Calculated properties

DFT-r2SCAN gives IrCo6 [P63/m, #176] a magnetization M of 1.66 μB/atom.

HSE06+D3 gives PtO7N2 [P21/c, #14] a magnetization M of 0.00 μB/atom.

DFT-r2SCAN predicts that Nb3N2 [P63/mcm, #193] has a magnetization M of 0.00 μB/atom.

r²SCAN+rVV10 gives Sc2Te3 [R-3] a magnetization M of 0.00 μB/atom.

DFT-r2SCAN predicts that ZnGeSiO5 [C2/c, #15] has a magnetization M of 0.00 μB/atom.

r²SCAN+rVV10 predicts that FeP3N6 [Ibam, #72] has a magnetization M of 0.10 μB/atom.

DFT-r2SCAN gives BaNi2Ge [Pmmn] a magnetization M of 0.00 μB/atom.

r²SCAN+rVV10 predicts that MnBe2Sb [P3m1] has a magnetization M of 0.00 μB/atom.

r²SCAN+rVV10 predicts that Cd3Cu7Ni5Sc3 [P63mc, #186] has a magnetization M of 0.00 μB/atom.

HSE06+D3 gives NbRuO5 [P-1, #2] a magnetization M of 0.00 μB/atom.

DFT-r2SCAN gives MoMnCo2 [F-43m] a magnetization M of 1.63 μB/atom.

DFT-r2SCAN gives Ta2MoFe6 [R-3m] a magnetization M of 1.59 μB/atom.